DFT results

(111) face of bare silver, ordered monolayer of the phosphonic acid C12H27O3P (R-PO(OH)2 → RPO3H* + ½ H2, R = dodecyl), 3.97 molecules per nm², 2 per cell; optB88-vdW on rev-vdW-DF2 geometries (remark: not checked against measurements; noisy by about 0.05 eV); bare-substrate work function 4.81 eV